DFT results

At the r²SCAN level, an O atom (bonded to 1 In and 2 Ga; to 1 In, 2 Ga and 1 Zn without the defect; 2.49 Å from the defect) at an O vacancy holding one H (charge +1; as H on metal; the missing O was bonded to 2 In, 1 Ga and 1 Zn; nearest metals Ga at 1.7 Å, In at 2.4 Å, Zn at 2.6 Å, In at 2.8 Å and Zn at 3.2 Å) in amorphous form of InGaZnO₄ (remark: such values missed their lab check; a learned potential made the glass) shows a ¹⁷O quadrupole coupling constant (C_Q) of 5.18 MHz and an EFG tensor asymmetry of 0.20. According to LAK on r2SCAN geometries, an O atom (bonded to 2 Ga and 1 Zn; to 3 Ga and 1 Zn without the defect; 2.23 Å from the defect) at an O vacancy holding one H (charge +1; as H on metal; the missing O was bonded to 2 Ga and 1 Zn; nearest metals Ga at 1.8 Å, Zn at 2.3 Å, Ga at 2.3 Å, Zn at 3.1 Å and Ga at 3.1 Å) in amorphous indium gallium zinc oxide with an atomic ratio of In:Ga:Zn = 1:3:6 (remark: such values missed their lab check; a learned potential made the glass) has a ¹⁷O quadrupole coupling constant (C_Q) of 4.10 MHz.